Calculated properties

When an isolated slab with 6 metal-atom layers built from bulk P21/c ZrO2 in the (-111) orientation (clean surface, 2×1 supercell) is calculated with one-shot HSE06 on r2SCAN+rVV10 orbitals and geometries (remark: not checked against measurements; the k-mesh can miss a band edge), the average bulk-based EA of the two surfaces is 2.58 eV.
When a Pt adatom on bare GaAs(110) (adsorbate–surface reactions permitted) is calculated with rev-vdW-DF2 (remark: the same calculation in r2SCAN+rVV10 missed its lab check; it reacts with the surface, and a lower structure may well be missing; the program warned about an electronic state), the energy required to remove the adatom from the surface to vacuum as a free atom is 5.00 eV.